Calculated properties

We ran r²SCAN with HSE06 band edges on copper deposited on aluminum nitride (000-1) (remark: this method failed its lab check) and found that its electron injection barrier is 3.56 eV and its hole injection barrier is 2.05 eV. When monolayer SnO on HfN(100) is calculated with r²SCAN+rVV10 with HSE06 band edges (remark: this method failed a lab check: a barrier's change between two contacts, against spectra), the electron injection barrier is 1.334 eV and the hole injection barrier is 2.654 eV. When diplatinum silicide deposited on silicon(111) is calculated with r²SCAN with HSE06 band edges, the electron injection barrier is 0.69 eV and the hole injection barrier is 0.43 eV. In experiments on Pt2Si on Si, the Schottky barrier for electrons is 0.78 eV (n-type Si). When MnCoSi deposited on 3C-SiC(001) is calculated with r²SCAN with HSE06 band edges (remark: this method failed its lab check), the electron injection barrier is 0.21 eV and the hole injection barrier is 2.01 eV. We ran r²SCAN with HSE06 band edges on Hf5Si3 deposited on silicon(110), with segregated S (remark: this method failed its lab check) and found that its electron injection barrier is 0.74 eV and its hole injection barrier is 0.38 eV. We ran r²SCAN with HSE06 band edges on lutetium monosilicide deposited on 3C-SiC(001) (remark: this method failed its lab check) and found that its electron injection barrier is 0.53 eV and its hole injection barrier is 1.69 eV. We ran r²SCAN with HSE06 band edges on zirconium carbide deposited on zinc oxide (0001) (remark: this method failed its lab check) and found that its electron injection barrier is -0.01 eV and its hole injection barrier is 2.51 eV. We ran r²SCAN with HSE06 band edges on aluminum deposited on boron phosphide (001) (remark: this method failed a lab check: a barrier's change between two contacts on one III–V crystal; this method failed a lab check: a barrier's change between two nitrides or other such compounds on Si or Ge) and found that its electron injection barrier is 0.85 eV and its hole injection barrier is 1.09 eV. We ran r²SCAN+rVV10 with HSE06 band edges on the osmium(0001)/lithium phosphate (110) (lithiophosphate structure) interface and found that its electron injection barrier is 4.59 eV. We ran r²SCAN with hybrid band edges on the gallium nitride–a-Si0.5Sm0.5O1.27N0.32 interface (remark: a learned potential made the glass; this method failed a lab check: barrier for electrons; 4f levels left out) and found that its conduction-band offset ΔEc (barrier for electrons) is 2.065 eV. We ran r²SCAN with HSE06 band edges on CaGe on 6H-SiC(0001) (remark: this method failed its lab check) and found that its electron injection barrier is 0.49 eV and its hole injection barrier is 2.42 eV. When an orthorhombic titanium monosilicide (001) contact on orthorhombic InGaN2(010) [wurtzite (10-10)] is calculated with r²SCAN+rVV10 with HSE06 band edges (remark: this method failed a lab check: a barrier's change between two metals on one substrate), the electron injection barrier is -0.33 eV and the hole injection barrier is 1.92 eV. We ran r²SCAN with HSE06 band edges on Ni2In deposited on AlGaSb2(001) (remark: this method failed its lab check) and found that its electron injection barrier is 0.43 eV and its hole injection barrier is 0.42 eV. We ran r²SCAN with HSE06 band edges on Ag3Sb deposited on beryllium telluride (110) (remark: this method failed its lab check) and found that its electron injection barrier is 1.90 eV and its hole injection barrier is 0.51 eV. We ran r²SCAN with hybrid band edges on the gallium nitride–a-Si0.5Ti0.5O1.22N0.52 interface (remark: a learned potential made the glass; this method failed a lab check: barrier for electrons) and found that its conduction-band offset ΔEc (barrier for electrons) is 1.334 eV. When a hexagonal Ta2GaC(0001) contact on cubic aluminum phosphide (110) is calculated with r²SCAN+rVV10 with HSE06 band edges (remark: this method failed a lab check: a barrier's change between two metals on one substrate), the electron injection barrier is 0.47 eV and the hole injection barrier is 1.79 eV. When a WC-type molybdenum phosphide (10-10) contact on tetragonal zinc fluoride (110) is calculated with r²SCAN+rVV10 with HSE06 band edges (remark: this method failed a lab check: a barrier's change between two metals on one substrate), the electron injection barrier is 1.44 eV and the hole injection barrier is 4.72 eV. We ran r²SCAN with HSE06 band edges on HfIr3 on Si(111) (remark: this method failed its lab check) and found that its electron injection barrier is 0.46 eV and its hole injection barrier is 0.65 eV. We ran r²SCAN with HSE06 band edges on yttrium monosulfide deposited on Ga2AsP(001) (remark: this method failed its lab check) and found that its electron injection barrier is 1.52 eV and its hole injection barrier is 0.29 eV. We ran r²SCAN+rVV10 with HSE06 band edges on a hexagonal carbon(0001) contact on orthorhombic barium germanate (001) (remark: this method failed a lab check: a barrier's change between two metals on one substrate) and found that its electron injection barrier is 3.34 eV and its hole injection barrier is 2.16 eV. When a monoclinic niobium ditelluride (20-1) contact on cubic silicon(111) is calculated with r²SCAN+rVV10 with HSE06 band edges (remark: this method failed a lab check: a barrier's change between two metals on one substrate), the electron injection barrier is 0.02 eV and the hole injection barrier is 1.10 eV. When an orthorhombic V3B4(001) contact on cubic strontium titanate (100) is calculated with r²SCAN+rVV10 with HSE06 band edges (remark: this method failed a lab check: a barrier's change between two metals on one substrate), the electron injection barrier is 0.25 eV and the hole injection barrier is 3.09 eV. We ran r²SCAN with HSE06 band edges on trinickel silicide deposited on silicon(111) (remark: this method failed its lab check) and found that its electron injection barrier is 0.60 eV and its hole injection barrier is 0.52 eV. We ran r²SCAN with HSE06 band edges on platinum monogermanide deposited on aluminum nitride (0001) (remark: this method failed its lab check) and found that its electron injection barrier is 2.90 eV and its hole injection barrier is 2.71 eV.